Calculated properties

1. lanthanum platinum copper arsenide La2PtCu3As4 (P-4m2): r2SCAN plasma frequency 4.09 eV, rms Fermi velocity 6.49 ×10⁵ m/s, resistivity times mean free path 21.2 ×10⁻¹⁶ Ω m², lowest plasma frequency 2.10 eV, highest plasma frequency 4.78 eV, resistivity times mean free path along best axis 16.2 ×10⁻¹⁶ Ω m²
2. Ba2GaTeSe5 (Cmc21): r2SCAN+rVV10 plasma frequency 1.87 eV, rms Fermi velocity 7.94 ×10⁵ m/s, resistivity times mean free path 113 ×10⁻¹⁶ Ω m², lowest plasma frequency 0.07 eV, highest plasma frequency 3.23 eV, resistivity times mean free path along best axis 38.1 ×10⁻¹⁶ Ω m²